Computed values

crystal; case; theory; remark; result
subsurface B_i at the Si-terminated hexagonal MoSi2(10-11) surface; B coverage of 1.4 atoms/nm², most favorable site 2.15 to 4.3 Å beneath the surface; rev-vdW-DF2; -; "lowest of three vibrational eigenfrequencies with only the B atom free to move 532 1/cm; ν_mid(B) (middle of 3 modes, fixed host) 576 1/cm; vibrational wavenumber of B in the frozen host (highest of its three modes) 690 1/cm"
single B atom inserted into amorphous TaN; single cell, lowest-energy configuration, local environment Ta (2.18, 2.21, 2.21, 2.25, 2.30, 2.37 Å); DFT (r2SCAN); "a most stable site has a host atom moved to another place, and a lower one may have been missed; a learned potential made the glass"; "vibration frequency of the softest of the three boron modes in a static host 597 1/cm; ν2 of B (fixed host, ν1 ≤ ν2 ≤ ν3) 692 1/cm; vibrational frequency ν_max of B (highest of 3 modes, fixed host) 763 1/cm"